1. Si dangling bond back-bonded to three Si atoms near the Al2O3/Si(001) interface, 0.5 Å into the Si from interface 2, the lower (001) face of Si against Al2O3, total charge 0, reaction: Si• + NH3 → Si-NH2 + H: HSE06 hybrid DFT (remark: one path at one site in one model; the bonds that change differ from those named; the end is hardly a minimum; the products have a lower arrangement; not checked against measurements) energy of the final state relative to the neutral dangling bond alone and NH3 in the gas 0.81 eV